First-principles data

cubic SrTiO3 (Pm-3m) with Mo on 12.5% of the Ti sites (2.1×10²¹ cm⁻³), periodic array of neutral dopants, at the undoped r2SCAN lattice, no spin-orbit coupling by HSE06 on r2SCAN geometries (remark: not checked against measurements; unreliable, as the coarse k-mesh may polarize the carriers falsely; its carriers are neither clearly free nor bound) → net magnetic moment per dopant 2 Bohr magnetons, Mo magnetic moment 1.41 Bohr magnetons, moment carried by the atoms neighbouring molybdenum 0.02 Bohr magnetons
γ-InSe (R3m) with Ge on 3.12% of the In sites (5.3×10²⁰ cm⁻³), bulk layered crystal, periodic array of neutral dopants, site beside 3 Se and 1 In (in its layer's upper half, along z), at the undoped r2SCAN+rVV10 lattice, site symmetry 3m, no spin-orbit coupling by r2SCAN on r2SCAN+rVV10 geometries (remark: not checked against measurements; another form is close in energy, and other methods may prefer it; its carriers are neither clearly free nor bound) → net magnetic moment per dopant 0.90 Bohr magnetons, Ge magnetic moment 0.13 Bohr magnetons, moment carried by the atoms neighbouring germanium 0.32 Bohr magnetons
α-Ga2O3 (R-3c) with 1.56 at.% of the Ga sublattice occupied by Nb (6.5×10^20 cm^-3), periodic dopants in the neutral charge state, lattice vectors of the r2SCAN-relaxed undoped host, spin-orbit effects omitted by r2SCAN meta-GGA (remark: not checked against measurements; dopant states pin the Fermi level, so the carrier count is an estimate) → net magnetic moment per dopant 1.89 Bohr magnetons, Nb magnetic moment 1.42 Bohr magnetons, moment carried by the atoms neighbouring niobium 0.05 Bohr magnetons
InAs (space group F-43m) doped with Pb to 1.1×10²¹ cm⁻³ (6.25% substitution of In), neutral dopants in a periodic supercell, lattice constants fixed at the undoped r2SCAN+rVV10 values, without SOC by LAK on r2SCAN geometries (remark: not checked against measurements; its carriers are neither clearly free nor bound) → net magnetic moment per dopant 0.88 Bohr magnetons, Pb magnetic moment 0.11 Bohr magnetons, moment carried by the atoms neighbouring lead 0.35 Bohr magnetons
2H-WSe2 (space group P63/mmc) with N replacing 1% of the Se atoms (3.2×10²⁰ cm⁻³), layered bulk crystal, periodic neutral dopants, pristine r2SCAN+rVV10 cell, no SOC by TASK on r2SCAN+rVV10 geometries (remark: not checked against measurements; its carriers are neither clearly free nor bound) → net magnetic moment per dopant 0.81 Bohr magnetons, N magnetic moment 0.13 Bohr magnetons, moment carried by the atoms neighbouring nitrogen 0.05 Bohr magnetons
bulk AlP (F-43m) in which C substitutes for 6.25% of the Al (N_C = 1.5×10²¹ cm⁻³), periodic dopants in the neutral charge state, lattice vectors of the r2SCAN-relaxed undoped host, spin-orbit effects omitted by r2SCAN meta-GGA (remark: not checked against measurements) → net magnetic moment per dopant 0.81 Bohr magnetons, C magnetic moment 0.11 Bohr magnetons, moment carried by the atoms neighbouring carbon 0.15 Bohr magnetons
C-doped InAlP2 (P-4m2, 1.4×10²¹ cm⁻³, 12.5% of In sites substituted), ordered alloy host, neutral periodic dopants, undoped r2SCAN lattice kept, Wyckoff site symmetry m, no SOC by r2SCAN meta-GGA (remark: not checked against measurements; another form is close in energy, and other methods may prefer it) → net magnetic moment per dopant 1 Bohr magnetons, C magnetic moment 0.35 Bohr magnetons, moment carried by the atoms neighbouring carbon 0.04 Bohr magnetons
MgZnO2 (space group 26, Pmc2₁) with an Mo concentration of 6.6×10²⁰ cm⁻³ on Mg sites (3.12% of them), ordered alloy, periodic array of neutral dopants, at the undoped r2SCAN lattice, site symmetry 1, no spin-orbit coupling by LAK on r2SCAN geometries (remark: not checked against measurements; another form is close in energy, and other methods may prefer it) → net magnetic moment per dopant 3 Bohr magnetons, Mo magnetic moment 2.37 Bohr magnetons, moment carried by the atoms neighbouring molybdenum 0.25 Bohr magnetons
P-4m2 Si3Ge with 7.5×10²⁰ Mg atoms/cm³ occupying 6.25% of the Ge positions, ordered alloy, periodic dopants in charge state q = 0, undoped lattice parameters from r2SCAN, w/o SOC by LAK on r2SCAN geometries (remark: not checked against measurements; its carriers are neither clearly free nor bound) → net magnetic moment per dopant 1.42 Bohr magnetons, Mg magnetic moment 0.04 Bohr magnetons, moment carried by the atoms neighbouring magnesium 0.30 Bohr magnetons